Calculated properties

tetragonal GdAgOSe [P4/nmm], in the LaAgOSe lattice by HSE → calculated band-gap energy 1.81 eV
Zr2MoSi2 [P4/mbm], +5.4% shear strain between [110] and [001] by PBEsol+DMFT → calculated band-gap energy 0.00 eV
hexagonal K2ThF6 [P-62m] by r²SCAN → calculated band-gap energy 7.24 eV
monoclinic TaPt6Ni2 [C2/m] by SG4 → calculated band-gap energy 0.00 eV
Pt5Ge [Cmmm] by GGA-PBEsol → calculated band-gap energy 0.00 eV
monoclinic CuSnGeO5 [C2/c] by HSE → calculated band-gap energy 3.42 eV
tetragonal TiSnS4 [P-4m2] by evGW@r2SCAN → calculated band-gap energy 1.85 eV
ScHf2N3 [P-3m1] by HSE03 → calculated band-gap energy 0.00 eV
cubic Sc2RuPd [Fm-3m] by vdW-DF2 → calculated band-gap energy 0.00 eV
orthorhombic Sc2S2Se [Immm] by GLLB-SC → calculated band-gap energy 2.57 eV
orthorhombic Zr2N2Te [Immm], (001) biaxial strain, ε = +2% by AM05 (remark: doubtful: the gap is so narrow that the bands may be crossed or inverted) → calculated band-gap energy 0.11 eV
KLiNb2Se6 [R3] by DD-r2SCANH → calculated band-gap energy 1.25 eV
tetragonal Sr4Li3AgTe4F4 [I-42m], uniaxially strained by -1% along [110] by CAM-B3LYP → calculated band-gap energy 6.13 eV
monoclinic Mg2Cd4Se4TeS [Cm], in the Mg2Zn4Se4TeS lattice by HSE (remark: doubtful: a control may not isolate what it is meant to, or may not be quite as described) → calculated band-gap energy 2.10 eV
tetragonal Se [P4_2/mnm], 4 GPa by M06-SX → calculated band-gap energy 0.00 eV [experiment: Se (P3121) at ambient pressure: band gap 1.79 eV]
trigonal TiNi2Si6 [P-3m1] by GGA-PBEsol → calculated band-gap energy 0.00 eV